Relaxed structures from a DFT study of an adatom of Pd on free-standing monolayer 1T-PtS2

They can include metastable forms and reference structures, such as a clean host or a free molecule. Learned potentials proposed many of the starting structures, and made any amorphous part.

A slab (PdPt25S50, charge -1, net moment 1 μB), relaxed in r2SCAN+rVV10:
76
Lattice="17.6178 0 0 -8.8089 15.2574 0 0 0 18" pbc="T T F"
S 3.607 4.104 6.995
S 7.06 4.062 7.036
S 10.513 4.103 6.994
S 5.297 7.115 7.037
S 8.822 7.115 7.036
S 7.059 10.084 6.995
S -3.51 10.167 7.049
S 0.012 10.166 7.05
S -1.749 13.216 7.049
S 1.763 1.012 7.074
S 5.294 1.011 7.051
S 8.825 1.011 7.051
S 12.356 1.011 7.073
S 15.869 1.011 7.087
S 0.008 4.053 7.074
S 14.113 4.053 7.073
S -1.749 7.113 7.056
S 1.772 7.111 7.052
S 12.348 7.111 7.051
S 3.538 10.17 7.052
S 10.582 10.17 7.051
S -5.275 13.218 7.056
S 1.776 13.218 7.056
S 5.304 13.226 7.074
S 8.816 13.227 7.074
Pt -1.749 3.048 8.328
Pt 1.78 3.049 8.3
Pt 5.299 3.049 8.286
Pt 8.821 3.049 8.285
Pt 12.34 3.049 8.298
Pt -3.513 6.096 8.303
Pt 0.014 6.096 8.304
Pt 3.54 6.097 8.287
Pt 7.06 6.097 8.279
Pt 10.58 6.096 8.285
Pt -5.274 9.148 8.293
Pt -1.749 9.148 8.297
Pt 1.775 9.148 8.295
Pt 5.3 9.146 8.287
Pt 8.819 9.146 8.286
Pt -7.037 12.2 8.304
Pt -3.512 12.201 8.297
Pt 0.013 12.201 8.297
Pt 3.538 12.2 8.304
Pt 7.06 12.194 8.301
Pt -8.794 15.251 8.329
Pt -5.273 15.254 8.304
Pt -1.749 15.253 8.293
Pt 1.775 15.254 8.303
Pt 5.296 15.251 8.328
S 3.54 2.038 9.536
S 7.06 2.024 9.543
S 10.579 2.038 9.535
S 1.784 5.079 9.537
S 5.3 5.081 9.526
S 8.82 5.081 9.525
S 12.335 5.079 9.535
S -3.513 8.135 9.542
S 0.014 8.135 9.543
S 3.533 8.134 9.545
S 7.06 8.129 9.526
S 10.587 8.134 9.543
S -5.27 11.18 9.542
S -1.749 11.183 9.542
S 1.772 11.18 9.543
S 5.304 11.175 9.537
S 8.816 11.175 9.536
S -3.507 14.234 9.542
S 0.009 14.234 9.542
S -0.048 1.994 9.631
S 14.166 1.994 9.63
S -1.75 5.089 9.558
S -7.027 14.23 9.558
S 3.528 14.23 9.558
S 7.059 14.304 9.631
Pd 15.868 1.012 11.006

A slab (PdPt25S50, charge -1, net moment 1 μB), relaxed in r2SCAN+rVV10:
76
Lattice="17.6178 0 0 -8.8089 15.2574 0 0 0 18" pbc="T T F"
S 8.809 1.018 7.037
S 5.355 1.058 6.996
S 12.262 1.058 6.995
S 7.047 4.07 7.037
S 10.571 4.07 7.037
S 8.809 7.041 6.996
S 1.757 1.009 7.073
S 15.861 1.009 7.074
S 0 4.068 7.057
S 3.521 4.067 7.052
S 14.097 4.066 7.052
S -1.76 7.121 7.05
S 1.761 7.121 7.05
S 5.287 7.124 7.052
S 12.332 7.124 7.052
S -3.524 10.173 7.056
S 0 10.171 7.05
S 3.525 10.173 7.056
S 7.053 10.181 7.073
S 10.566 10.181 7.073
S -5.295 13.224 7.073
S -1.765 13.223 7.052
S 1.766 13.223 7.052
S 5.296 13.225 7.074
S 8.809 13.224 7.086
Pt 0 0.003 8.328
Pt 3.529 0.004 8.3
Pt 7.048 0.004 8.287
Pt 10.57 0.004 8.287
Pt 14.089 0.004 8.301
Pt 1.764 3.05 8.304
Pt 5.289 3.052 8.287
Pt 8.809 3.052 8.28
Pt 12.329 3.051 8.287
Pt 15.855 3.05 8.304
Pt -3.524 6.103 8.295
Pt 0 6.103 8.298
Pt 3.525 6.103 8.295
Pt 7.05 6.101 8.287
Pt 10.569 6.101 8.287
Pt 8.809 9.149 8.3
Pt -1.762 9.156 8.298
Pt 1.763 9.156 8.298
Pt 5.288 9.155 8.304
Pt 12.331 9.154 8.304
Pt -7.045 12.205 8.327
Pt -3.524 12.209 8.304
Pt 0 12.208 8.295
Pt 3.525 12.209 8.304
Pt 7.045 12.205 8.328
S 3.534 2.034 9.537
S 7.049 2.036 9.527
S 10.569 2.036 9.527
S 14.085 2.034 9.537
S -1.763 5.09 9.543
S 1.763 5.09 9.544
S 5.282 5.089 9.545
S 8.809 5.085 9.527
S 12.336 5.089 9.545
S -3.521 8.135 9.543
S 0 8.138 9.544
S 3.521 8.135 9.543
S 7.053 8.13 9.537
S 10.565 8.13 9.537
S -1.758 11.189 9.543
S 1.758 11.189 9.543
S -3.519 14.25 9.537
S 0 14.237 9.545
S 3.52 14.25 9.537
S 0 2.044 9.558
S -5.277 11.185 9.557
S 5.278 11.185 9.558
S 8.809 11.257 9.628
S -7.106 14.207 9.629
S 7.108 14.206 9.63
Pd 8.81 13.222 11.005

A slab (PdPt25S50, charge -1, net moment 1 μB), relaxed in HSE06:
76
Lattice="17.6268 0 0 -8.8134 15.2653 0 0 0 18" pbc="T T F"
S 5.285 1.018 7.047
S 8.817 1.019 7.047
S 3.599 4.113 6.992
S 7.052 4.072 7.036
S 10.509 4.11 6.997
S -1.763 7.123 7.048
S 1.762 7.121 7.046
S 5.29 7.123 7.035
S 8.814 7.123 7.036
S 12.34 7.121 7.048
S 7.051 10.095 6.994
S -3.525 10.178 7.043
S -0.001 10.178 7.042
S 3.528 10.18 7.047
S 10.575 10.179 7.047
S -5.289 13.231 7.049
S -1.763 13.229 7.042
S 1.764 13.231 7.048
S 1.753 1.017 7.067
S 12.348 1.017 7.066
S 15.864 1.018 7.073
S -0.006 4.062 7.067
S 14.107 4.064 7.066
S 5.293 13.239 7.067
S 8.809 13.239 7.066
Pt 0 0 8.297
Pt 3.525 0.003 8.277
Pt 7.051 0.001 8.268
Pt 10.577 0.002 8.277
Pt 14.101 0 8.297
Pt -1.763 3.054 8.297
Pt 1.768 3.056 8.274
Pt 5.291 3.057 8.264
Pt 8.812 3.057 8.265
Pt 12.335 3.056 8.276
Pt 0.002 6.105 8.276
Pt 3.53 6.106 8.263
Pt 7.051 6.106 8.259
Pt 10.573 6.106 8.265
Pt 14.1 6.105 8.277
Pt -5.288 9.159 8.269
Pt -1.762 9.159 8.269
Pt 1.764 9.159 8.267
Pt 5.291 9.156 8.264
Pt 8.812 9.156 8.264
Pt -3.526 12.213 8.27
Pt 0.001 12.213 8.269
Pt 3.528 12.212 8.276
Pt 7.051 12.207 8.275
Pt 10.574 12.212 8.277
S 3.531 2.043 9.49
S 7.051 2.029 9.501
S 10.572 2.042 9.492
S -1.762 5.096 9.507
S 1.772 5.09 9.49
S 5.289 5.089 9.484
S 8.813 5.089 9.485
S 12.331 5.089 9.492
S -3.525 8.146 9.496
S 0.001 8.146 9.495
S 3.52 8.145 9.5
S 7.051 8.14 9.484
S 10.582 8.145 9.501
S -5.284 11.192 9.496
S -1.762 11.195 9.494
S 1.76 11.192 9.495
S 5.292 11.187 9.49
S 8.81 11.187 9.491
S -7.045 14.245 9.507
S -3.521 14.246 9.495
S -0.004 14.246 9.495
S 3.519 14.244 9.507
S -0.072 1.995 9.58
S 14.166 1.998 9.576
S 7.05 14.329 9.579
Pd 15.87 1.017 11.008

A slab (PdPt25S50, charge -2), relaxed in r2SCAN+rVV10:
76
Lattice="17.6178 0 0 -8.8089 15.2574 0 0 0 18" pbc="T T F"
S 15.543 1.2 7.093
S 12.247 1.049 7.321
S 14.025 4.129 7.321
S 1.851 0.953 7.447
S 8.794 1.043 7.392
S 0.019 4.048 7.368
S 3.546 4.059 7.433
S 7.028 4.074 7.438
S 10.52 4.099 7.391
S -1.768 7.124 7.392
S 1.777 7.11 7.398
S 5.29 7.119 7.432
S 8.796 7.136 7.438
S 12.304 7.121 7.392
S 0.009 10.167 7.401
S 3.541 10.165 7.397
S 7.068 10.159 7.432
S 1.756 13.228 7.391
S 5.314 13.219 7.367
S 8.911 13.181 7.446
S 5.271 1.012 7.461
S -3.523 10.178 7.457
S 10.569 10.189 7.461
S -1.766 13.221 7.457
S -5.262 13.211 7.553
Pt 17.518 0.06 8.336
Pt 14.066 0.035 8.545
Pt 15.812 3.061 8.546
Pt 10.551 0.007 8.631
Pt 1.765 3.014 8.644
Pt 12.306 3.068 8.591
Pt 0 6.083 8.623
Pt 14.079 6.119 8.632
Pt 1.773 9.149 8.643
Pt 3.542 12.217 8.621
Pt 7.082 12.224 8.643
Pt 5.279 3.043 8.701
Pt 8.793 3.058 8.663
Pt 3.522 6.094 8.666
Pt 7.041 6.107 8.684
Pt 10.558 6.114 8.663
Pt -5.274 9.145 8.689
Pt -1.746 9.144 8.662
Pt 5.293 9.162 8.666
Pt 8.814 9.166 8.7
Pt -3.494 12.19 8.743
Pt 0.018 12.199 8.661
Pt -1.747 15.253 8.689
Pt -7.001 12.197 8.8
Pt -5.253 15.222 8.801
S -0.07 1.964 9.774
S 14.071 2.048 9.788
S 7.076 14.339 9.77
S 7.056 2.027 9.933
S 10.572 2.034 9.871
S -1.763 5.067 9.858
S 1.742 5.07 9.883
S 5.277 5.092 9.934
S 8.805 5.089 9.924
S 12.333 5.086 9.871
S -3.494 8.134 9.926
S 0.016 8.116 9.884
S 3.522 8.14 9.905
S 7.038 8.144 9.933
S 10.582 8.135 9.932
S -1.706 11.158 9.938
S 1.79 11.187 9.883
S 5.291 11.216 9.882
S 0.019 14.218 9.925
S 3.541 14.252 9.857
S 3.503 2.038 9.957
S -5.226 11.143 10.009
S 8.796 11.206 9.957
S -3.453 14.213 10.009
S -6.55 13.953 10.382
Pd -8.451 15.063 10.907

A slab (PdPt25S50, charge -2), relaxed in r2SCAN+rVV10:
76
Lattice="17.6178 0 0 -8.8089 15.2574 0 0 0 18" pbc="T T F"
S 2.078 1.199 7.084
S 5.376 1.05 7.309
S 3.597 4.13 7.309
S 8.832 1.044 7.388
S -0.019 4.044 7.361
S 7.108 4.103 7.383
S 10.599 4.075 7.44
S 14.075 4.056 7.435
S -1.776 7.108 7.392
S 1.771 7.124 7.385
S 5.32 7.126 7.389
S 8.829 7.141 7.44
S 12.331 7.119 7.433
S -3.541 10.164 7.392
S -0.007 10.167 7.397
S 10.55 10.161 7.435
S -5.315 13.219 7.361
S -1.753 13.229 7.384
S 15.765 0.949 7.451
S 12.351 1.01 7.467
S 3.525 10.179 7.46
S 7.05 10.191 7.467
S 1.77 13.22 7.46
S 8.705 13.179 7.451
S 5.262 13.21 7.561
Pt 0.097 0.056 8.34
Pt 3.556 0.037 8.535
Pt 1.81 3.06 8.535
Pt 7.071 0.008 8.623
Pt 15.857 3.012 8.644
Pt 5.318 3.07 8.577
Pt 0.003 6.081 8.614
Pt 3.543 6.119 8.623
Pt -1.772 9.148 8.637
Pt -3.541 12.219 8.614
Pt 10.537 12.226 8.643
Pt 12.344 3.042 8.706
Pt 8.83 3.059 8.66
Pt -3.518 6.093 8.665
Pt 7.065 6.117 8.66
Pt 10.582 6.109 8.686
Pt 1.746 9.142 8.658
Pt 5.275 9.145 8.693
Pt -5.291 9.163 8.665
Pt 8.807 9.169 8.706
Pt -0.018 12.198 8.658
Pt 1.749 15.253 8.693
Pt 3.493 12.188 8.75
Pt 7.001 12.198 8.808
Pt 5.256 15.221 8.808
S 0.077 1.961 9.768
S 3.554 2.051 9.774
S 1.767 5.065 9.847
S -7.071 14.342 9.768
S -3.538 14.255 9.847
S 7.048 2.036 9.861
S 10.564 2.027 9.935
S -1.736 5.069 9.88
S 5.288 5.086 9.861
S 8.815 5.089 9.922
S 12.346 5.093 9.936
S -3.519 8.14 9.902
S -0.017 8.112 9.877
S 3.494 8.131 9.923
S 7.037 8.135 9.935
S 10.584 8.145 9.936
S -5.286 11.219 9.879
S -1.791 11.187 9.877
S 1.702 11.154 9.939
S -0.021 14.217 9.923
S 14.12 2.039 9.963
S 5.226 11.141 10.015
S 8.826 11.209 9.963
S 3.452 14.212 10.015
S 6.553 13.955 10.391
Pd 8.463 15.054 10.916

A slab (PdPt25S50, charge -2, net moment 2 μB), relaxed in r2SCAN+rVV10:
76
Lattice="17.6178 0 0 -8.8089 15.2574 0 0 0 18" pbc="T T F"
S 15.64 1.143 7.088
S 12.262 1.039 7.236
S 14.041 4.12 7.236
S 8.785 1.034 7.3
S 0.022 4.047 7.308
S 3.551 4.071 7.338
S 7.027 4.08 7.34
S 10.497 4.113 7.268
S -1.76 7.124 7.301
S 1.771 7.111 7.322
S 5.285 7.121 7.338
S 8.79 7.133 7.34
S 12.307 7.134 7.3
S 7.059 10.149 7.337
S 0.008 10.168 7.319
S 3.537 10.17 7.321
S 1.76 13.221 7.301
S 5.316 13.217 7.309
S 1.83 0.954 7.41
S 5.261 1.013 7.382
S -3.521 10.183 7.365
S 10.563 10.197 7.382
S -1.769 13.217 7.365
S 8.899 13.197 7.41
S -5.266 13.213 7.475
Pt 17.512 0.062 8.369
Pt 10.557 0.008 8.534
Pt 14.055 0.038 8.482
Pt 12.305 3.068 8.494
Pt 15.805 3.068 8.482
Pt 0 6.087 8.549
Pt 14.081 6.112 8.534
Pt 3.538 12.216 8.549
Pt 7.058 -0.001 8.595
Pt 1.776 3.029 8.594
Pt 5.269 3.045 8.616
Pt 8.798 3.06 8.56
Pt 3.518 6.093 8.585
Pt 7.036 6.111 8.59
Pt 10.559 6.11 8.56
Pt -5.278 9.147 8.595
Pt -1.747 9.144 8.574
Pt 1.773 9.149 8.564
Pt 5.292 9.166 8.585
Pt 8.807 9.174 8.616
Pt 0.018 12.2 8.574
Pt 7.075 12.206 8.593
Pt -7.003 12.193 8.728
Pt -3.493 12.189 8.658
Pt -5.251 15.228 8.728
S -0.09 1.984 9.748
S 14.081 2.043 9.738
S 7.046 14.346 9.748
S 7.065 2.031 9.839
S 10.572 2.039 9.771
S -1.774 5.076 9.775
S 1.742 5.084 9.82
S 5.276 5.091 9.841
S 8.809 5.087 9.816
S 12.33 5.085 9.772
S -3.503 8.122 9.821
S 0.012 8.121 9.804
S 3.523 8.139 9.826
S 7.039 8.145 9.84
S 10.584 8.125 9.839
S 1.783 11.189 9.804
S 5.278 11.208 9.819
S 0.025 14.232 9.822
S 3.528 14.258 9.775
S 3.508 2.039 9.899
S -5.223 11.121 9.917
S -1.706 11.158 9.852
S 8.799 11.202 9.899
S -3.432 14.221 9.917
S -6.57 13.966 10.292
Pd -8.42 15.042 10.912

A slab (PdPt25S50, charge -2), relaxed in r2SCAN+rVV10:
76
Lattice="17.6178 0 0 -8.8089 15.2574 0 0 0 18" pbc="T T F"
S 5.409 1.089 6.934
S 12.205 1.091 6.931
S 8.809 6.978 6.934
S 8.808 1.016 7.007
S 3.515 4.061 7.043
S 7.045 4.07 7.007
S 10.572 4.07 7.007
S 14.103 4.06 7.043
S -1.758 7.121 7.039
S 1.76 7.122 7.04
S 5.288 7.132 7.044
S 12.33 7.13 7.041
S 0.001 10.169 7.039
S -1.772 13.22 7.041
S 1.774 13.22 7.043
S 1.74 0.991 7.109
S 15.877 0.989 7.113
S 0 4.063 7.059
S -3.528 10.174 7.055
S 3.529 10.175 7.06
S 7.058 10.204 7.109
S 10.559 10.202 7.106
S -5.318 13.218 7.106
S 5.32 13.219 7.113
S 8.809 13.223 7.17
Pt 8.809 3.052 8.247
Pt 3.535 0.006 8.299
Pt 7.047 0.005 8.265
Pt 10.571 0.006 8.265
Pt 14.082 0.007 8.304
Pt 1.764 3.048 8.311
Pt 5.29 3.049 8.266
Pt 12.328 3.049 8.265
Pt 15.854 3.047 8.312
Pt 0 6.102 8.292
Pt 3.526 6.102 8.283
Pt 7.052 6.101 8.266
Pt 10.566 6.101 8.265
Pt 14.092 6.101 8.281
Pt 8.809 9.142 8.299
Pt -1.762 9.155 8.29
Pt 1.763 9.155 8.292
Pt 5.29 9.155 8.312
Pt 12.329 9.154 8.308
Pt -3.525 12.209 8.308
Pt 0.001 12.209 8.281
Pt 3.527 12.21 8.312
Pt 0.001 -0.001 8.401
Pt -7.046 12.206 8.396
Pt 7.049 12.206 8.401
S 3.545 2.033 9.527
S 7.051 2.037 9.497
S 10.566 2.037 9.496
S 14.072 2.034 9.527
S -1.766 5.096 9.537
S 1.766 5.095 9.538
S 5.281 5.088 9.534
S 8.809 5.081 9.497
S 12.337 5.089 9.533
S -3.518 8.129 9.535
S 0 8.137 9.536
S 3.518 8.129 9.538
S 7.059 8.12 9.527
S 10.561 8.121 9.525
S -1.752 11.188 9.535
S 1.751 11.188 9.538
S 0 14.235 9.533
S -3.514 14.258 9.525
S 3.513 14.26 9.528
S 0.001 2.063 9.586
S -5.259 11.174 9.582
S 5.261 11.174 9.587
S 8.811 11.258 9.716
S -7.106 14.204 9.716
S 7.116 14.201 9.724
Pd 8.819 13.217 11.069

A slab (PdPt25S50, charge -2), relaxed in HSE06:
76
Lattice="17.6268 0 0 -8.8134 15.2653 0 0 0 18" pbc="T T F"
S 10.458 4.141 6.942
S 3.669 4.152 6.922
S 7.054 10.021 6.927
S 5.278 1.015 7.04
S 8.824 1.016 7.041
S 7.056 4.07 7.007
S 1.756 7.116 7.038
S 5.291 7.124 7.005
S 8.818 7.123 7.008
S 12.347 7.117 7.043
S -3.523 10.179 7.035
S -0.002 10.179 7.033
S 3.53 10.188 7.038
S 10.575 10.188 7.042
S -1.763 13.228 7.035
S 1.728 1.011 7.108
S 12.37 1.011 7.104
S -0.023 4.044 7.108
S 14.124 4.049 7.104
S -1.763 7.119 7.053
S -5.293 13.234 7.055
S 1.768 13.234 7.052
S 5.3 13.264 7.107
S 8.804 13.264 7.107
S 15.863 1.019 7.16
Pt 5.293 3.06 8.242
Pt 8.814 3.059 8.248
Pt 3.534 6.105 8.241
Pt 7.053 6.106 8.227
Pt 10.573 6.105 8.248
Pt 5.294 9.155 8.242
Pt 8.811 9.154 8.244
Pt 3.523 0.005 8.287
Pt 7.051 0.002 8.259
Pt 10.579 0.003 8.287
Pt 1.773 3.059 8.277
Pt 12.331 3.058 8.28
Pt 0.004 6.102 8.285
Pt 14.101 6.104 8.288
Pt -5.288 9.16 8.26
Pt -1.761 9.159 8.265
Pt 1.766 9.158 8.256
Pt -3.526 12.214 8.267
Pt 0.001 12.213 8.265
Pt 3.531 12.213 8.285
Pt 7.051 12.202 8.277
Pt 10.572 12.214 8.288
Pt 14.103 0.003 8.371
Pt 17.623 0.003 8.374
Pt 15.862 3.051 8.371
S 7.052 2.026 9.493
S 3.539 2.056 9.48
S 10.566 2.051 9.487
S -1.761 5.116 9.538
S 1.787 5.091 9.479
S 5.293 5.092 9.453
S 8.811 5.091 9.458
S 12.321 5.091 9.487
S 3.518 8.147 9.491
S 7.052 8.137 9.454
S 10.585 8.147 9.495
S -3.527 8.153 9.494
S 0.006 8.152 9.49
S -5.28 11.188 9.494
S -1.761 11.195 9.49
S 1.757 11.186 9.49
S 5.298 11.176 9.481
S 8.804 11.175 9.482
S -7.028 14.236 9.539
S -3.514 14.247 9.493
S -0.01 14.245 9.492
S 3.502 14.234 9.538
S -0.088 1.988 9.681
S 14.167 1.998 9.666
S 7.048 14.343 9.677
Pd 15.857 1.02 11.078

A slab (PdPt25S50, charge +2, net moment 2 μB), relaxed in HSE06:
76
Lattice="17.6268 0 0 -8.8134 15.2653 0 0 0 18" pbc="T T F"
S 15.864 0.957 7.006
S 0.052 4.099 7.006
S 14.052 4.099 7.004
S 5.281 7.119 7.008
S 8.82 7.119 7.007
S 7.05 10.184 7.008
S 1.747 1.026 7.119
S 5.28 1.002 7.115
S 8.821 1.001 7.114
S 12.355 1.025 7.118
S 3.512 4.042 7.078
S 7.051 4.04 7.056
S 10.591 4.041 7.076
S -1.762 7.105 7.118
S 1.731 7.125 7.078
S 12.371 7.125 7.075
S -3.508 10.178 7.114
S -0.017 10.178 7.114
S 3.499 10.191 7.056
S 10.602 10.191 7.055
S -5.279 13.243 7.115
S -1.763 13.229 7.129
S 1.753 13.243 7.115
S 5.27 13.257 7.078
S 8.83 13.255 7.077
Pt -1.762 3.052 8.111
Pt 7.051 6.106 8.239
Pt 5.289 9.158 8.239
Pt 8.813 9.158 8.238
Pt 3.516 0.004 8.347
Pt 7.051 -0.001 8.344
Pt 10.585 0.004 8.346
Pt 1.772 3.087 8.322
Pt 5.289 3.053 8.307
Pt 8.814 3.053 8.306
Pt 12.331 3.087 8.32
Pt 0.034 6.095 8.322
Pt 3.541 6.114 8.261
Pt 10.561 6.114 8.259
Pt 14.067 6.095 8.319
Pt -1.763 9.148 8.345
Pt -5.289 9.158 8.305
Pt 1.763 9.158 8.307
Pt -7.051 12.21 8.306
Pt -3.525 12.211 8.343
Pt 0 12.212 8.344
Pt 3.526 12.211 8.307
Pt 7.05 12.193 8.261
Pt 5.314 15.24 8.322
Pt 8.787 15.239 8.321
S -0.075 2.078 9.517
S 7.051 2.059 9.54
S 14.18 2.08 9.518
S -1.763 4.998 9.517
S 1.805 5.112 9.533
S 5.299 5.116 9.489
S 8.804 5.115 9.488
S 12.297 5.112 9.53
S 3.555 8.136 9.489
S 7.051 8.14 9.452
S 10.547 8.135 9.487
S -5.309 11.181 9.539
S 1.783 11.182 9.54
S 5.307 11.171 9.489
S 8.794 11.17 9.489
S 7.051 14.198 9.533
S 3.519 2.058 9.56
S 10.584 2.058 9.558
S -3.542 8.122 9.557
S 0.016 8.123 9.559
S -1.763 11.183 9.566
S -7.075 14.24 9.559
S 3.549 14.241 9.56
S -3.534 14.252 9.567
S 0.009 14.252 9.567
Pd -1.758 3.052 10.996

A slab (PdPt25S50, charge +1, net moment 1 μB), relaxed in HSE06:
76
Lattice="17.6268 0 0 -8.8134 15.2653 0 0 0 18" pbc="T T F"
S 1.79 1.042 6.926
S 15.837 1.042 6.927
S 0 4.092 6.935
S 3.524 4.089 6.939
S 7.048 4.07 6.927
S 10.581 4.07 6.928
S 14.103 4.089 6.94
S 5.281 7.143 6.934
S 8.814 7.132 6.915
S 12.346 7.143 6.934
S 7.042 10.193 6.937
S 10.585 10.193 6.937
S 8.813 13.208 6.9
S 5.259 1.005 6.983
S 8.814 1.013 6.957
S 12.369 1.005 6.985
S -1.761 7.149 6.952
S 1.762 7.149 6.952
S -3.523 10.205 6.968
S 0 10.2 6.974
S 3.523 10.205 6.968
S -1.768 13.239 6.981
S 1.769 13.239 6.981
S -5.291 13.258 6.984
S 5.292 13.257 6.985
Pt 0 0.017 8.087
Pt 7.051 6.114 8.145
Pt 10.577 6.114 8.145
Pt 8.814 9.154 8.147
Pt 3.526 0.034 8.221
Pt 7.048 0.014 8.194
Pt 10.58 0.014 8.195
Pt 14.102 0.033 8.222
Pt -1.766 3.076 8.161
Pt 1.767 3.077 8.16
Pt 5.289 3.069 8.166
Pt 8.814 3.063 8.161
Pt 12.338 3.069 8.168
Pt -3.525 6.124 8.167
Pt 0 6.126 8.17
Pt 3.526 6.124 8.166
Pt -5.288 9.169 8.171
Pt -1.763 9.177 8.189
Pt 1.764 9.177 8.189
Pt 5.289 9.169 8.171
Pt -3.53 12.229 8.207
Pt 0 12.228 8.204
Pt 3.531 12.229 8.207
Pt 7.064 12.201 8.173
Pt 10.563 12.201 8.173
S 0.001 2.032 9.361
S 3.523 2.078 9.413
S 7.053 2.062 9.401
S 10.574 2.062 9.402
S 14.105 2.077 9.414
S -1.762 5.103 9.392
S 1.763 5.103 9.391
S 5.297 5.101 9.378
S 8.814 5.101 9.37
S 12.331 5.101 9.379
S 7.059 8.139 9.376
S 10.569 8.139 9.376
S -3.533 8.151 9.4
S 0 8.152 9.407
S 3.533 8.151 9.4
S -5.303 11.198 9.414
S -1.766 11.209 9.424
S 1.766 11.208 9.425
S 5.304 11.198 9.414
S 8.814 11.178 9.39
S -7.142 14.23 9.399
S 7.143 14.229 9.402
S -3.527 14.269 9.439
S 0 14.276 9.416
S 3.528 14.269 9.44
Pd 8.82 14.309 11.1

A slab (PdPt25S50), relaxed in HSE06:
76
Lattice="17.6268 0 0 -8.8134 15.2653 0 0 0 18" pbc="T T F"
S 1.778 1.026 6.984
S 5.299 1.023 7.003
S 8.815 1.019 7.009
S 12.333 1.023 7.007
S 15.846 1.037 6.989
S -0.003 4.067 7.024
S 3.535 4.077 7.003
S 7.057 4.075 7.005
S 10.58 4.075 7.013
S 14.096 4.08 7.02
S -1.763 7.123 7.026
S 1.76 7.122 7.015
S 5.29 7.124 7.009
S 8.819 7.125 7.013
S 12.344 7.127 7.025
S -3.526 10.178 7.026
S -0.002 10.176 7.016
S 3.524 10.174 7.008
S 7.053 10.169 7.007
S 10.581 10.168 7.02
S -5.293 13.229 7.024
S -1.765 13.229 7.015
S 1.76 13.23 7.008
S 5.287 13.229 6.997
S 8.821 13.205 6.989
Pt -0.001 0 8.176
Pt 3.534 0.01 8.225
Pt 7.054 0.002 8.234
Pt 10.576 0 8.233
Pt 14.098 0.002 8.222
Pt 1.776 3.055 8.226
Pt 5.297 3.058 8.228
Pt 8.816 3.055 8.233
Pt 12.338 3.055 8.239
Pt -3.525 6.107 8.25
Pt 0.001 6.104 8.246
Pt 3.529 6.107 8.235
Pt 7.054 6.108 8.233
Pt 10.578 6.107 8.242
Pt -5.287 9.159 8.25
Pt -1.762 9.16 8.247
Pt 1.763 9.159 8.237
Pt 5.288 9.159 8.233
Pt 8.814 9.158 8.238
Pt -3.527 12.214 8.246
Pt 0 12.213 8.237
Pt 3.526 12.212 8.228
Pt 7.051 12.208 8.222
Pt -1.763 3.051 8.252
Pt -7.053 12.213 8.252
S 7.06 14.253 9.427
S 0.041 2.017 9.472
S 3.529 2.038 9.453
S 7.054 2.038 9.457
S 10.575 2.034 9.46
S 14.098 2.028 9.461
S -1.76 5.086 9.476
S 1.77 5.084 9.461
S 5.292 5.09 9.457
S 8.813 5.088 9.46
S 12.337 5.087 9.47
S -3.522 8.143 9.477
S 0.004 8.142 9.468
S 3.527 8.142 9.46
S 7.049 8.141 9.46
S 10.574 8.141 9.47
S -5.289 11.198 9.476
S -1.76 11.198 9.468
S 1.766 11.196 9.458
S 5.288 11.197 9.453
S 8.805 11.195 9.461
S 0.001 14.249 9.46
S 3.527 14.246 9.453
S -7.046 14.293 9.472
S -3.525 14.256 9.461
Pd 0.788 0.455 11.016

A slab (PdPt25S50, charge +1, net moment 1 μB), relaxed in HSE06:
76
Lattice="17.6268 0 0 -8.8134 15.2653 0 0 0 18" pbc="T T F"
S 12.322 1.007 6.937
S 15.858 0.981 6.929
S 0.02 4.082 6.902
S 3.516 4.055 6.94
S 7.038 4.055 6.937
S 10.561 4.061 6.941
S 14.067 4.083 6.927
S 1.744 7.123 6.94
S 5.282 7.12 6.917
S 8.816 7.122 6.93
S 3.506 10.174 6.937
S 7.05 10.181 6.93
S 5.272 13.222 6.942
S 1.738 1.007 6.988
S 5.266 1.002 6.972
S 8.792 1.004 6.955
S -1.784 7.107 6.986
S 12.364 7.106 6.985
S -3.53 10.168 6.984
S -0.025 10.166 6.971
S 10.581 10.18 6.961
S -5.298 13.231 6.985
S -1.782 13.219 6.978
S 1.741 13.218 6.955
S 8.811 13.261 6.987
Pt 15.85 3.044 8.087
Pt 3.53 6.109 8.149
Pt 7.045 6.102 8.147
Pt 5.282 9.156 8.147
Pt 5.28 3.049 8.175
Pt 8.799 3.045 8.17
Pt 12.318 3.045 8.162
Pt 1.766 3.07 8.177
Pt 0.017 6.1 8.176
Pt 10.562 6.099 8.169
Pt 14.073 6.09 8.221
Pt -1.774 9.146 8.209
Pt 1.755 9.154 8.174
Pt 8.805 9.154 8.163
Pt 12.329 9.15 8.197
Pt -3.538 12.205 8.207
Pt -0.014 12.203 8.192
Pt 3.511 12.204 8.17
Pt 7.038 12.204 8.17
Pt 10.564 12.208 8.199
Pt 8.785 15.248 8.224
Pt -5.305 15.262 8.211
Pt -1.778 15.257 8.193
Pt 1.747 15.256 8.173
Pt 5.271 15.251 8.163
S 3.515 2.048 9.418
S 7.04 2.038 9.404
S 10.565 2.029 9.394
S 14.106 2.038 9.362
S -0.03 2.122 9.404
S -1.703 5.019 9.402
S 1.778 5.097 9.392
S 5.286 5.097 9.378
S 8.799 5.09 9.38
S 12.305 5.065 9.414
S -3.542 8.128 9.441
S 0.005 8.127 9.416
S 3.532 8.136 9.378
S 7.04 8.135 9.373
S 10.553 8.13 9.404
S -5.312 11.181 9.42
S -1.772 11.184 9.428
S 1.759 11.183 9.403
S 5.282 11.181 9.381
S 8.792 11.179 9.404
S -7.07 14.239 9.444
S -3.538 14.244 9.429
S -0.008 14.243 9.41
S 3.514 14.241 9.394
S 7.014 14.229 9.416
Pd -0.958 3.523 11.098
